Computed values

We ran r2SCAN with HSE06 band edges on boron incorporated on the silicon sublattice in spurrite Ca5Si2O8(CO3) (site multiplicity 4, Wyckoff letter e, coordinates 0.44 0.22 0.37) and found that its zero-phonon line energy E_ZPL for capture of an electron by the defect with charge 0 is 4.98 eV, its Franck-Condon shift dFC for capture of an electron by a center of charge 0 is 1.36 eV, its mean energy of the phonons coupled to electron capture by a center of charge 0 is 71 meV, its lower bound on the Huang–Rhys factor S for electron capture in charge state 0 is 19.3, its classical electron capture barrier for charge state 0 is 2.40 eV and its emission peak energy for radiative electron capture in charge state 0 is 3.62 eV. We ran HSE06 on a complex of fluorine in an interstitial position and hydrogen in an interstitial position in IGZO (InGaZnO4) (P2/m, No. 10) (alloy with ordered site occupancy) (remark: F_i–H_i(+2) is lower with its parts further apart; the host may rearrange around F_i–H_i(+2)) and found that its trap level Et − Ev (2+/+) is 0.04 eV and its trap depth Ec − Et (2+/+) is 2.94 eV. When Sn2SeS3 (P-1) is calculated with r2SCAN+rVV10, the cell volume per atom is 24.2 Å³ per atom. When the random-alloy phase of Nb0.25Hf0.75O2 (P21/c, No. 14) is calculated with r²SCAN, the ΔEf is -3.52 eV per atom. When the (10-11) facet of BaRhIrO6 (P312, No. 149) (top layer 2 O, then Rh and, on the other side, top layer 2 O, then Ir) is calculated with r²SCAN, the average surface energy is 0.81 J/m2 and the average isotropic surface stress (positive = tensile) is 0.2 N/m. We ran r2SCAN with HSE06 band edges on phosphorus incorporated on the arsenic sublattice in TaRuAs (F-43m, No. 216) (at the chemical potential limit most favorable to the defect) and found that its energy of defect formation with the Fermi level at the gap centre is 0.78 eV. We ran r²SCAN on the (011) facet of δ-strontium metasilicate (top layer O, then Sr) and found that its O surface-atom displacement along the outward normal, referenced to the slab center is 0.03 Å. When the (110) facet of cubic diamond (carbon) (top layer C, then C) is calculated with r²SCAN, the C surface-atom displacement along the outward normal, referenced to the slab center is -0.17 Å. We ran r2SCAN+rVV10 with HSE06 band edges on Se on Cd's site in Cd3BeSe4 (P-43m) and found that its trap level Et − Ev (2+/+) is 0.22 eV, its trap depth Ec − Et (2+/+) is 1.90 eV, its trap level Et − Ev (+/0) is 0.58 eV, its trap depth Ec − Et (+/0) is 1.54 eV, its trap level Et − Ev (0/2-) is 1.65 eV and its trap depth Ec − Et (0/2-) is 0.47 eV. We ran r²SCAN on dilute-limit Cu incorporation in ditungsten nitride (W2N) (P63/mmc, No. 194) (remark: it replaces W; with a chemical potential of 0.0 eV for the replaced atom) and found that its heat of solution with respect to the pure elemental solute is 0.87 eV. We ran r2SCAN+rVV10 with HSE06 band edges on a sulfur self-interstitial in ordered CdSe0.75S0.25 (Pmn21, No. 31) and found that its trap level Et − Ev (+/0) is 0.39 eV and its trap depth Ec − Et (+/0) is 1.33 eV. When the (01-12) facet of ZnSnSbAs (R3m, No. 160) (top layer As, then Sb) is calculated with r2SCAN+rVV10, the vacuum work function is 5.22 eV. When B on C's site next to Be on Si's site in 4H-SiC (P63mc) is calculated with HSE06 (remark: B_C–Be_Si(+2) can rearrange into a lower defect; B_C–Be_Si(+2) has rearranged away from the named sites; B_C–Be_Si can rearrange into a lower defect), the metastable trap level Et − Ev (2+/+) is 1.00 eV and the metastable trap depth Ec − Et (2+/+) is 2.14 eV. We ran r²SCAN on the random-alloy phase of Sn0.062Mg0.938O (Fm-3m, No. 225) and found that its ⟨dNN(Mg–O)⟩ is 2.13 Å and its ⟨dNN(Sn–O)⟩ is 2.34 Å. We ran HSE06 on iron incorporated on the scandium sublattice in strontium scandate (SrSc2O4) (Pnma, No. 62) (Wyck. 4c, x/a = 0.07, y/b = 0.25, z/c = 0.39) (remark: further charges may be stable) and found that its trap level Et − Ev (2+/+) is 0.40 eV, its trap depth Ec − Et (2+/+) is 4.76 eV, its trap level Et − Ev (+/0) is 0.64 eV, its trap depth Ec − Et (+/0) is 4.51 eV, its trap level Et − Ev (0/-) is 3.01 eV and its trap depth Ec − Et (0/-) is 2.15 eV. When a vacancy on the scandium sublattice in Sc2SeS2 (Immm, No. 71) is calculated with r2SCAN with HSE06 band edges (remark: further charges may be stable), the zero-phonon line energy E_ZPL for capture of a hole by the defect with charge 0 is 1.15 eV, the relaxation energy for hole capture in charge state 0 is 0.96 eV, the average vibrational quantum for hole capture by a center of charge 0 is 20 meV, the lower limit on the Huang–Rhys factor for hole capture by a center of charge 0 is 47.2 and the classical energy barrier for hole capture by multiphonon emission at charge 0 is 0.01 eV.